Calculated properties

Pca2_1 Hf₀.₅Zr₀.₅O₂ (111) slab in vacuum (6 cation layers), polar axis c, Hf and Zr in alternate planes, with 1 × (OH⁻ added on the positive face and H⁺ added on the negative face), doped with 2 Gd for Hf and 1 O vacancy per 45 Å² cell, dopants in the middle layers by r²SCAN on r²SCAN+rVV10 geometries (remark: not checked against measurements; the doped film is only metastable) → solution energy relative to bixbyite Gd₂O₃ and monoclinic HfO₂ 0.239 eV per Gd
Pca2_1 ZrO₂ (001) slab in vacuum (6 cation layers), polar c axis, 1×2 cell, 2 OH⁻ on the P+ face and 2 H⁺ on the P− face, 2 Gd_Zr + 1 V_O per 53 Å² cell, Gd in the outermost cation layer of the P+ face by LDA on r²SCAN+rVV10 geometries (remark: not checked against measurements; includes a lasting rearrangement of the host) → solution energy relative to bixbyite Gd₂O₃ and monoclinic ZrO₂ -0.324 eV per Gd